First-principles data

| crystal | symmetry | system | functional | remark | result |
|---|---|---|---|---|---|
| β-Ga2O3 (010) surface without adsorbates | - | O atom (bonded to C, and to Ga of the surface) of intact adsorbed acetylacetone (enol), θ = 0.73 nm⁻² | r²SCAN on r²SCAN+rVV10 geometries | the surface is metastable, as it has a lower form; at best metastable, as a reacted form is lower; a bond of the surface opens | net Bader charge of the oxygen atom in the ground state -1.24 e; Q_Bader of O (final state, incl. core-hole charge) -0.73 e; Bader electron gain ΔN of the adsorbate in response to core ionization (overestimates the transferred charge) 0.31 |
| amorphous Ga-Zn oxide (Ga:Zn = 1:1) | - | O atom (bonded to 2 Ga and 2 Zn at 1.99 to 2.05 Å), defect-free, quenched sample 4 | r2SCAN | such values missed their lab check; a learned potential made the glass; the sign means little, as η is near 1 | ¹⁷O quadrupolar coupling constant C_Q 2.39 MHz; ηQ 0.92 |
| cubic MgO | Fm-3m | pair made of scandium incorporated on the magnesium sublattice and titanium incorporated on the magnesium sublattice, charge +1, spin 1, about C2v symmetry, nucleus: O with 1 Sc at 2.13 Å and 5 Mg at 2.13 Å, 4.65 Å from the atom with the most spin, mean of 2 alike | HSE06 | - | isotropic ¹⁷O HFCC -0.04 MHz; ¹⁷O anisotropic hfi parameter (A∥ − a)/2 -0.32 MHz; ¹⁷O CQ -0.18 MHz; quadrupolar asymmetry parameter ηQ 0.62; net unpaired spin inside the atomic Voronoi polyhedron 0.005 electrons; p-orbital spin population in the atom's PAW sphere 0.002 electrons |
| Ge(100) 2×1 with both atoms of every dimer bearing one H, and Br in place of 1.6 H per nm² | - | reaction H(surface) + HBr(g) → Br(surface) + H2(g), periodic surface cell, 1.28 nm² in area | rev-vdW-DF2//r²SCAN+rVV10 | r2SCAN+rVV10 missed its lab check on metals | mean differential reaction energy over the range from zero to this coverage -0.92 eV; average reaction energy from 0.8 per nm² to this coverage -0.91 eV |